Calculated properties

TiSnS2Se2 in Cm, -1.2% uniaxial strain along [100] / PBE / energy relative to the unstrained cell: 0.573 meV/atom / uniaxial stress, positive in tension: -0.565 GPa
4H-ZnS in P63mc, hexagonal, under biaxial strain of +0.75% in the (0001) plane / Stillinger-Weber (force field) / energy relative to the unstrained cell: 0.632 meV/atom / mean in-plane stress, positive in tension: 0.686 GPa
inverse Heusler CoTi2Si, under biaxial strain of -2% in the (001) plane / MACE-MPA-0 (machine-learned potential) / energy relative to the unstrained cell: 4.238 meV/atom / mean in-plane stress, positive in tension: -2.251 GPa
InGa2Al3N6 in P3m1, -3% uniaxial strain along [0001] / PBEsol / energy relative to the unstrained cell: 10.09 meV/atom / uniaxial stress, positive in tension: -8.942 GPa
Ti3HfO8 in P-4m2, tetragonal, under biaxial strain of +1% in the (100) plane / PBEsol / energy relative to the unstrained cell: 2.042 meV/atom / mean in-plane stress, positive in tension: 2.956 GPa
zinc-blende BP in F-43m, +1.6% biaxial strain in the (001) plane / WC / energy relative to the unstrained cell: 7.110 meV/atom / mean in-plane stress, positive in tension: 5.891 GPa
AlGaIn2O6 in P-6m2, hexagonal, +0.75% strain applied along the [0001] axis / PBE / energy relative to the unstrained cell: 0.414 meV/atom / uniaxial stress, positive in tension: 1.494 GPa
In3N2As in Imm2, orthorhombic, under biaxial strain of +2% in the (001) plane, other dimensions fixed / SevenNet-l3i5 (machine-learned potential) / energy relative to the unstrained cell: 8.512 meV/atom / mean in-plane stress, positive in tension: 3.324 GPa
Cd4SSe2Te in Pmm2, -1% uniaxial strain along [010] / optB88-vdW / energy relative to the unstrained cell: 0.357 meV/atom / uniaxial stress, positive in tension: -0.386 GPa
NbHf5N6 in P-3m1, trigonal, under biaxial strain of -0.5% in the (0001) plane / PET-OMAD-S (machine-learned potential) / energy relative to the unstrained cell: 0.739 meV/atom / mean in-plane stress, positive in tension: -2.106 GPa
WVZr in Imma, orthorhombic, under biaxial strain of -1% in the (001) plane / PET-MAD-S 1.6 (machine-learned potential) / energy relative to the unstrained cell: 2.522 meV/atom / mean in-plane stress, positive in tension: -2.338 GPa
B4SbP3 in P-43m, +1% biaxial strain in the (110) plane / PET-OMat-S (machine-learned potential) / energy relative to the unstrained cell: 2.730 meV/atom / mean in-plane stress, positive in tension: 3.239 GPa